compound	theory	remark	ΔE_ads from the free atom (negative = exothermic) [eV]
single copper adatom on Cu(111) under a 3% biaxial tensile strain	PBEsol	the same calculation in r2SCAN+rVV10 missed its lab check on metal adatoms	-3.092
a single Mo adatom on one layer of pseudomorphic Ir on Ru(0001)	RPBE	the same calculation in r2SCAN+rVV10 missed its lab check on metal adatoms; the added element's arrangement is assumed	-4.583